Simulation summary

## pristine Pt(111) compared to a-SiO2 with a surface OH density of 4.1 per nm², initial uptake of tricarbonyl(trimethylenemethane)ruthenium after the inhibitor (dimethylamino)trimethylsilane (100 Pa; a layer with a one-molecule gap in each cell wherever it stays), precursor pressure of 10 Pa
transition-state theory on rev-vdW-DF2//r2SCAN+rVV10 (no better than guessing on published processes) results
remark: this method missed its lab check on sticking probabilities; first steps on ideal surfaces, not a film's selectivity; one patch of a glass that a learned potential made; the reference surface relaxed to a lower form; the slab has a lower form; this approach missed its lab check on selectivity; uptake on Pt(111) may be too high; uptake on SiO2 is rough
log10 uptake rate on Pt(111) minus log10 uptake rate on SiO2 at 150 °C: 20.2